Computed values

rhombohedral Sn2Ge3Si3 [R3m, No. 160]; PET-OMAD-S (machine-learned potential) (remark: without LO-TO splitting); highest optical phonon frequency at Γ: 375 cm-1